When Ge$_{\mathrm{P}}$ in β′-lithium nickel phosphate (substituted fraction x = 1/6) is calculated with PBEsol (remark: doubtful: the moment doesn't fit the electron count, so bands are partly filled on this k-mesh), the net spin moment of the cell is 12.09 μB and the largest spin moment on one atom is 1.598 μB.
When a slab cut parallel to the (11-20) plane of HfN (hafnium mononitride) (around 8 Å in thickness) is calculated with PBEsol, the work function is 3.6 eV.
When neutral Vac$_{\mathrm{Cl}}$ in a sheet of CoCl$_3$ (cobalt trichloride) (supercell size: 32 atoms, chemical potential limit: Cl-rich) is calculated with SevenNet-0+D3(BJ) (machine-learned potential), the defect formation energy is 0.8 eV.
When cubic Cs$_2$KIrH$_6$ [Fm-3m] is calculated with HSE06, the volume is 17 Å³/atom.
We ran r2SCAN+rVV10 on neutral Mn$_{\mathrm{V}}$ (next to 1 Cr, 4 Mn and 9 V) in tetragonal V$_4$CrMn [P4/mmm] (24-atom simulation cell) and found that its density of states within about 0.4 eV of the Fermi level is 0.790 states/eV per atom.
When a slab cut parallel to the (110) plane of MgTiCuIn (around 11 Å in thickness) is calculated with PBEsol+DMFT, the largest lasting moment of a d shell in the paramagnet is 0.621 μB, the largest instantaneous moment of a d shell is 1.799 μB and the mass enhancement of the quasiparticles is 1.417.
We ran PBEsol on a (001)-oriented monoclinic PtCuAl$_4$ surface [C2/m] (d$_{slab}$ = 7.0 Å) and found that its surface energy is 1.9 J/m2.
When a (100)-oriented tetragonal Mg$_2$AgGaSe$_4$ surface [I-42m] (d$_{slab}$ = 11.9 Å) is calculated with PBEsol, the ionization energy is 5.9 eV.
When a (001)-oriented monoclinic UPb$_2$TeO$_8$ surface [P2$_1$/c] (d$_{slab}$ = 4.0 Å) is calculated with LDA+U, the calculated band gap is 2.6 eV.
We ran PBEsol on a (110)-oriented tetragonal Pt$_5$Pd surface [P4/mmm] (d$_{slab}$ = 3.9 Å) and found that its work function is 5.7 eV.
When a (0001)-oriented rhombohedral Sc$_2$Pd$_2$Sn surface [R-3m] (d$_{slab}$ = 14.7 Å) is calculated with HSE06 (remark: doubtful: it includes the strain energy of another functional's geometry), the surface energy is 1.4 J/m2.
We ran HSE06 on a (010)-oriented monoclinic YZr$_5$N$_6$ surface [C2/m] (d$_{slab}$ = 4.9 Å) and found that its work function is 2.8 eV.